Simulation summary

crystal	system	theory	remark	result
a-InGaZnO4	In atom (bonded to 6 O; to 5 O without the defect; 2.78 Å from the defect) at interstitial H (charge -1; as a hydroxyl; nearest metals Zn at 2.2 Å, Zn at 2.4 Å, In at 2.8 Å, Ga at 2.9 Å and Zn at 3.1 Å)	HSE06 on r²SCAN geometries	such values missed their lab check, which had only other elements; a learned potential made the glass; metals trap two of the electrons, and in HSE06 such forms are almost never as stable as charge +1; includes a lasting rearrangement of the glass	C_Q(¹¹⁵In) 112 MHz
In-Ga-O in the amorphous phase (In:Ga at. ratio 3:1)	In atom (bonded to 6 O at 2.14 to 2.25 Å), undefected host, quenched structure no. 1	LAK on r²SCAN geometries	such values missed their lab check, which had only other elements; a learned potential made the glass	C_Q(¹¹⁵In) 164 MHz
amorphous oxide with a metal composition of In:Ga:Zn = 10:1:1	In atom (bonded to 4 O; to 5 O without the defect; 3.04 Å from the defect) at an O vacancy (charge 0; the missing O was bonded to 4 In; nearest metals In at 2.0 Å, In at 2.0 Å, In at 2.5 Å, In at 3.0 Å and Zn at 3.4 Å)	LAK on r²SCAN geometries	such values missed their lab check, which had only other elements; a learned potential made the glass; it may ionize in a larger cell	C_Q(¹¹⁵In) -321 MHz
amorphous In2O3	In atom (bonded to 5 O at 2.04 to 2.42 Å), defect-free, quenched sample 2	r²SCAN	such values missed their lab check, which had only other elements; a learned potential made the glass	C_Q(¹¹⁵In) 119 MHz; asymmetry parameter η of the electric field gradient tensor 0.14
amorphous oxide with a metal composition of In:Ga:Zn = 2:1:1	In atom (bonded to 6 O; 2.98 Å from the defect) at interstitial H (charge +1; as a hydroxyl; nearest metals Zn at 2.5 Å, Ga at 2.5 Å, In at 2.6 Å, Ga at 2.7 Å and In at 2.8 Å)	HSE06 on r²SCAN geometries	such values missed their lab check, which had only other elements; a learned potential made the glass	C_Q(¹¹⁵In) 245 MHz
amorphous In-Ga-Zn oxide (In:Ga:Zn = 1:4:1)	In atom (bonded to 5 O; 2.70 Å from the defect) at interstitial H (charge -1; as H on metal; nearest metals Ga at 1.6 Å, Ga at 2.5 Å, In at 2.7 Å, Ga at 2.9 Å and Ga at 3.4 Å)	LAK on r²SCAN geometries	such values missed their lab check, which had only other elements; a learned potential made the glass; usually not the lowest form at this charge; the sign means little, as η is near 1	C_Q(¹¹⁵In) -276 MHz
amorphous oxide with a metal composition of In:Ga:Zn = 4:2:3	In atom (bonded to 5 O at 2.06 to 2.52 Å), undefected host, quenched structure no. 4	r²SCAN with semicore states	such values missed their lab check, which had only other elements; a learned potential made the glass	C_Q(¹¹⁵In) -225 MHz
amorphous oxide with a metal composition of In:Ga:Zn = 2:2:1	In atom (bonded to 5 O at 2.06 to 2.18 Å), undefected host, quenched structure no. 1	LAK on r²SCAN geometries	such values missed their lab check, which had only other elements; a learned potential made the glass	C_Q(¹¹⁵In) 158 MHz
amorphous In-Ga-Zn oxide (In:Ga:Zn = 4:1:1)	In atom (bonded to 5 O at 2.05 to 2.19 Å) (the lower in coupling of 2 such), defect-free, quenched sample 4	r²SCAN	such values missed their lab check, which had only other elements; a learned potential made the glass	C_Q(¹¹⁵In) -190 MHz; asymmetry parameter η of the electric field gradient tensor 0.46
In-Zn-O in the amorphous phase (In:Zn at. ratio 1:3)	In atom (bonded to 5 O and 1 H; to 6 O without the defect; 1.99 Å from the defect) at an O vacancy holding two H (charge 0; as two H on metals; the missing O was bonded to 1 In and 3 Zn; nearest metals Zn at 1.9 Å, Zn at 2.1 Å, Zn at 2.2 Å, In at 2.3 Å and Zn at 3.0 Å)	r²SCAN	such values missed their lab check, which had only other elements; a learned potential made the glass	C_Q(¹¹⁵In) -149 MHz; asymmetry parameter η of the electric field gradient tensor 0.36
In-Ga-O in the amorphous phase (In:Ga at. ratio 1:1)	In atom (with a share of the trapped electrons; neighbours O at 2.12, 2.34, 2.34, 2.40 and 2.43 Å; nearest metal In at 2.93 Å; 4.24 Å from the defect) at interstitial H (charge -1; as a hydroxyl; nearest metals Ga at 2.5 Å, In at 2.6 Å, Ga at 2.8 Å, In at 3.2 Å and In at 3.3 Å)	HSE06 on r²SCAN geometries	such values missed their lab check, which had only other elements; a learned potential made the glass; metals trap two of the electrons, and in HSE06 such forms are almost never as stable as charge +1	C_Q(¹¹⁵In) -283 MHz; asymmetry parameter η of the electric field gradient tensor 0.45
amorphous oxide with a metal composition of In:Ga:Zn = 3:1:2	In atom (bonded to 5 O; 2.63 Å from the defect) at an O vacancy (charge +2; the missing O was bonded to 2 In and 1 Zn; nearest metals Zn at 2.0 Å, In at 2.3 Å, In at 2.6 Å, Ga at 3.2 Å and Zn at 3.3 Å)	LAK on r²SCAN geometries	such values missed their lab check, which had only other elements; a learned potential made the glass	C_Q(¹¹⁵In) 338 MHz